Simulation summary

Zr4Al3 (space group P6/mmm), 0.2 at.% excess Al
functional: RPBE + transition-state theory with r²SCAN vibrations
remark: the same calculation in r2SCAN missed its lab check on diffusion in compounds; leaves out a mechanism that could be faster; a lower path may exist
activation energy for net-transport (non-tracer) diffusion of Zr in the basal plane at 300 °C: 4.16 eV
log10 of the mass-transport (not tracer) diffusion coefficient of Zr in cm²/s at 100 °C in the basal plane: -58.2
log10 of the mass-transport (not tracer) diffusion coefficient of Zr in cm²/s at 300 °C in the basal plane: -38.6
log10 of the mass-transport (not tracer) diffusion coefficient of Zr in cm²/s at 400 °C in the basal plane: -33.1

hydroxylated (0001) slab of wurtzite ZnO (bridging OH: 5.6 nm⁻²), O atom (in CH4InO; bonded to H and In, and to Zn of the surface) of the adsorbed product of the step O-InMe2* + H2O → O-InMe(OH)* + CH4 (earlier: InMe3 binds at O-H and loses Me as CH4), coverage 0.92 per nm²
functional: r²SCAN on r²SCAN+rVV10 geometries
remark: the slab has an unscreened polarization field; the product may have lower forms
net Bader charge of the oxygen atom in the ground state: -1.30 e
Bader charge on O in the core-hole state, including the charge of the hole: -0.84 e
ΔN$_{Bader}$ of the adsorbate (core-hole state minus ground state, overestimates charge transfer): 0.25

Si (space group Fd-3m), ordered alloy with Ge on 1 of 16 Si sites, neutral Si15Ge cell of symmetry F-43m, in tension along [111], other stresses relaxed
functional: DFT-r2SCAN
ε$_{trans}$ along [1$\bar{1}$0] at ε$_{axial}$ = +1%: -0.2 %
ε$_{trans}$ along [1$\bar{1}$0] at ε$_{axial}$ = +2.5%: -0.4 %
ε$_{trans}$ along [1$\bar{1}$0] at ε$_{axial}$ = +5%: -0.7 %
ε$_{trans}$ along [1$\bar{1}$0] at ε$_{axial}$ = +7.5%: -1.0 %
ε$_{trans}$ along [1$\bar{1}$0] at ε$_{axial}$ = +10%: -1.2 %
ε$_{trans}$ along [1$\bar{1}$0] at ε$_{axial}$ = +12.5%: -1.4 %

bare Ru(0001), loss peak (mostly the B-F stretch of F bonded to B) in the infrared difference spectrum (after less before, reacting groups only, field normal to the surface, 20 cm-1 line width) of the step F* + BF2* → BF3 (earlier: BF3 dissociates at its bond to F), 1.0 nm² cell
functional: r²SCAN+rVV10
remark: such values missed their lab check in r2SCAN+rVV10; the product may have lower forms
ν̃_harm: 1230 1/cm

amorphous mixed oxide of indium, gallium and zinc in the atomic proportions 5:1:3, Zn atom (bonded to 4 O; 2.38 Å from the defect) at interstitial H (charge -1; as H on metal; nearest metals In at 2.0 Å, In at 2.0 Å, Zn at 2.4 Å, Zn at 2.8 Å and In at 3.6 Å)
functional: LAK on r²SCAN geometries
remark: such values missed their lab check; a learned potential made the glass; usually not the lowest form at this charge
⁶⁷Zn NMR quadrupolar coupling parameter C_Q: 16.7 MHz

amorphous mixed oxide of indium, gallium and zinc in the atomic proportions 3:1:2, In atom (bonded to 5 O; 3.73 Å from the defect) at an O vacancy (charge +2; the missing O was bonded to 3 In and 1 Ga; nearest metals Ga at 2.2 Å, In at 2.3 Å, In at 2.4 Å, In at 2.5 Å and Zn at 3.2 Å)
functional: DFT-r2SCAN
remark: such values missed their lab check, which had only other elements; a learned potential made the glass
¹¹⁵In nuclear quadrupole coupling constant (C_Q): 220 MHz
asymmetry parameter η of the electric field gradient tensor: 0.79

gas-phase dissociative electron attachment e⁻ + Ru(PhEt)(cod) → Ru(PhEt)⁻ + cod, PhEt: ethylbenzene, cod: 1,5-cyclooctadiene
functional: PBE0-D3(BJ)//ωB97X-D3(BJ)
remark: not checked against measurements
0 K thermochemical threshold energy: 3.26 eV

(101)-oriented alpha-cristobalite SiO$_{2}$ with 4.9 surface NH$_{2}$ sites per nm², band of the antisymmetric N-H stretch of weakly hydrogen-bonded NH2 bonded to Si (7 modes per cell) at the reacting site before the step N-H* + HfCl4 → N-HfCl3* + HCl, 1.6 nm² cell
functional: r²SCAN+rVV10
remark: one of several forms of this termination
average bond length for the stretching mode: 1.011 Å
Cartesian harmonic force constant k coupling the two atoms along their bond: 42.1 eV/Å²